Calculated properties

SrLaIr2Ga2 in P-3m1, #164 by SevenNet-0 (machine-learned potential) => volume 23.7 Å³ per atom